First-principles data

Crystal	Space group	System	Method	Remark	Conduction band minimum below the vacuum level [eV]
monoclinic ordered InTe0.25Se0.5S0.25	No. 8	ultrathin sheet, 2 layers	DFT-r2SCAN	doubtful	4.18
trigonal ordered Sn0.25Si0.25Ge0.5(11-20) slab	No. 156	6.1 Å film, hydrogen-capped	DFT-PBE	-	3.13
orthorhombic Cd2ZnTe3(100) slab	No. 44	8.9 Å film	DFT-r2SCAN	-	3.55
Bi5SbTe8Se	-	ultrathin sheet	DFT-PBEsol	doubtful	4.54